{"formula": "clean Cu(110) surface", "case": "reaction MoCl5 → MoCl4* + Cl* at a full inhibitor layer of butanethiol (bound by BuSH → C4H9S* + ½ H2; 5.6 per nm²), less one molecule per cell,, simulation cell cross-section 1.08 nm²", "xc": "rev-vdW-DF2//r2SCAN+rVV10", "remark": "not checked against measurements; the inhibitors move aside, over an unknown barrier", "reaction energy (from the separated reactants to the adsorbed products) [eV]": -2.31}
{"formula": "amorphous SiO2 with 4.1 OH per nm²", "case": "reaction [C8H17O3P]H* + Hf(NMe2)4 → [C8H17O3P]Hf(NMe2)3* + HNMe2 (Hf(NMe2)4 = tetrakis(dimethylamido)hafnium) at a full inhibitor layer of octylphosphonic acid (bound by OctPO3H2 + OH* → PC8H18O3* + H2O; 4.1 per nm²), 1.45 nm² cell", "xc": "HSE06-D3(BJ)//r2SCAN+rVV10", "remark": "not checked against measurements; a product has no bond to the surface, and might desorb; one patch of a glass that a learned potential made; other bonds change too; the slab has a lower form", "reaction energy (from the separated reactants to the separated products) [eV]": -0.52}